Task: estimate the HSE result for Tl2PbSnF6 in P1.
Answer: computed electronic band gap 3.65 eV

Q: What does HSEsol give for RbAg2PS4 in I-42m?
A: The computed electronic band gap is 2.29 eV.

Q: What does HSE give for Fe1 Mn1 Se2 in Ibam, No. 72?
A: The computed electronic band gap is 1.68 eV.

Q: What does r2SCAN+rVV10 give for Br2 Cl2 Cs2 Hg1 in I4/mmm, No. 139?
A: The computed electronic band gap is 1.85 eV.

Task: estimate the HSE result for Mg1 Ni1 O2 in P4/mmm, No. 123.
Answer: computed electronic band gap 4.74 eV

Q: What does r²SCAN give for Ac1 In1 O3 in Pnma, No. 62?
A: The computed electronic band gap is 3.14 eV.

Task: estimate the HSE result for O3 Pb1 Si1 in Pm-3m, No. 221.
Answer: computed electronic band gap 2.77 eV

Task: estimate the r2SCAN+D4 result for As1 Cl1 F7 Sb1 in P-1, No. 2.
Answer: computed electronic band gap 4.32 eV

Task: estimate the r²SCAN result for Eu1 Sr1 Te2 in R-3m, No. 166.
Answer: computed electronic band gap 0.06 eV

Q: What does HSE give for Cu2 Pt1 Se6 in Pnnm, No. 58?
A: The computed electronic band gap is 0.10 eV.

Q: What does HSE give for Ca4 Sb4 Sr1 in Cmce, No. 64?
A: The computed electronic band gap is 0.40 eV.

Task: estimate the GGA-PBE result for K2NaInAs2 in Ibam.
Answer: computed electronic band gap 0.61 eV

Task: estimate the r²SCAN result for Co1 Li1 N1 Na1 in Amm2, No. 38.
Answer: computed electronic band gap 0.47 eV

Q: What does evGW0 give for layered LiCoO2 in R-3m, No. 166?
A: The computed electronic band gap is 3.41 eV.

Q: What does r²SCAN give for C1 Na1 O3 Rb1 in P63/mmc, No. 194?
A: The computed electronic band gap is 4.93 eV.

Q: What does DD-r2SCANH with spin-orbit coupling give for F6 Mg1 Pb2 in I4/mmm, No. 139?
A: The computed electronic band gap is 7.35 eV.